{"formula": "rhombohedral Co3Ni3Si2", "sg": "R3m", "xc": "r2SCAN", "avg. Bader vol. (Co) [Å^3]": 10.6, "avg. Bader vol. (Ni) [Å^3]": 10.3, "avg. Bader vol. (Si) [Å^3]": 11.2}
{"formula": "monoclinic Ca3Y2TaN6", "sg": "C2/m", "xc": "r2SCAN", "avg. Bader vol. (Ca) [Å^3]": 11.9, "avg. Bader vol. (Y) [Å^3]": 12.7, "avg. Bader vol. (Ta) [Å^3]": 10.5, "avg. Bader vol. (N) [Å^3]": 15.8}
{"formula": "hexagonal Au10In3", "sg": "P63/m", "xc": "r2SCAN", "avg. Bader vol. (Au) [Å^3]": 19.2, "avg. Bader vol. (In) [Å^3]": 15.2}
{"formula": "HfCu4Sn", "sg": "F-43m", "xc": "r2SCAN", "avg. Bader vol. (Hf) [Å^3]": 14.7, "avg. Bader vol. (Cu) [Å^3]": 13.2, "avg. Bader vol. (Sn) [Å^3]": 20.2}
{"formula": "AgMnF4", "sg": "P21/c", "xc": "r2SCAN+U", "avg. Bader vol. (Ag) [Å^3]": 18.8, "avg. Bader vol. (Mn) [Å^3]": 7.8, "avg. Bader vol. (F) [Å^3]": 12.9}
{"formula": "orthorhombic Sc4AgS2", "sg": "Cmcm", "xc": "r2SCAN", "avg. Bader vol. (Sc) [Å^3]": 13.4, "avg. Bader vol. (Ag) [Å^3]": 35.9, "avg. Bader vol. (S) [Å^3]": 25.0}
{"formula": "monoclinic Mg(BF4)2", "sg": "C2/m", "xc": "r2SCAN+rVV10", "avg. Bader vol. (Mg) [Å^3]": 4.5, "avg. Bader vol. (B) [Å^3]": 1.0, "avg. Bader vol. (F) [Å^3]": 14.2}
{"formula": "orthorhombic Ti4PdC2", "sg": "Cmcm", "xc": "r2SCAN", "avg. Bader vol. (Ti) [Å^3]": 9.9, "avg. Bader vol. (Pd) [Å^3]": 23.8, "avg. Bader vol. (C) [Å^3]": 13.8}
{"formula": "rhombohedral Y3Ni7Cu2", "sg": "R-3m", "xc": "r2SCAN", "avg. Bader vol. (Y) [Å^3]": 14.4, "avg. Bader vol. (Ni) [Å^3]": 14.6, "avg. Bader vol. (Cu) [Å^3]": 13.4}
{"formula": "orthorhombic Tm5Bi3", "sg": "Pnma", "xc": "r2SCAN+rVV10", "avg. Bader vol. (Tm) [Å^3]": 19.9, "avg. Bader vol. (Bi) [Å^3]": 40.1}
{"formula": "orthorhombic Ta3Nb13", "sg": "Amm2", "xc": "r2SCAN", "avg. Bader vol. (Ta) [Å^3]": 19.1, "avg. Bader vol. (Nb) [Å^3]": 17.8}
{"formula": "Y4CuGa12", "sg": "Im-3m", "xc": "r2SCAN", "avg. Bader vol. (Y) [Å^3]": 15.6, "avg. Bader vol. (Cu) [Å^3]": 16.0, "avg. Bader vol. (Ga) [Å^3]": 19.7}